{"formula": "In3AlAsSb3", "sg": "Cm", "xc": "PET-OMAD-S+D3(BJ) (machine-learned potential)", "bulk modulus K [GPa]": 51}
{"formula": "Ba2SF2", "sg": "P-3m1", "xc": "PBEsol", "bulk modulus K [GPa]": 54}